DFT results

Compound; Case; Method; Remark; Minimum H–Cu separation [angstrom]; Bader charge q_B of the H impurity [e]; Expansion normal to the boundary relative to the clean boundary [angstrom]
H at the Σ9 (114)[1-10] symmetric tilt boundary in face-centred cubic Cu; at interstitial sites, 0.92 atoms nm⁻² of solute; r2SCAN; a lower structure may exist; 1.83; -0.29; 0.02